Calculated properties

Au4InGa2 in R-3m, #166, (10-11) face, 3.6 Å film
functional: HSE06
remark: doubtful: it includes the strain energy of another functional's geometry
surface energy: 0.52 J/m²